Within B1WC, a neutral Ga monovacancy (site 1 of 6) in ordered In$_{0.125}$Ga$_{0.75}$Al$_{0.125}$N [P3m1] (48-atom cell) (remark: doubtful: the moment doesn't fit the electron count, so bands are partly filled on this k-mesh) is found to have a total spin moment per cell of 2 μ_B and a largest local spin magnetic moment μ$_{spin}$ of 0.562 μ_B.